First-principles data

At the Boltzmann equation in the hybrid HSE06+D3 level, InSbS4 [P2/m] (temperature: 300) shows a mean lattice thermal conductivity at 300 K by the Boltzmann equation in HSE06 of 8.41 W/(m K), a lattice thermal conductivity in its worst direction at 300 K by the Boltzmann equation in HSE06 of 2.39 W/(m K), a ratio of the best direction's lattice thermal conductivity to the worst's at 300 K by the Boltzmann equation in HSE06 of 4.98, a mean width of the phonons, as a share of their frequency, at 300 K by the Boltzmann equation in HSE06 of 2.06 % and a share of the lattice thermal conductivity that is tunnelling between modes at 300 K by the Boltzmann equation in HSE06 of 1.85 %.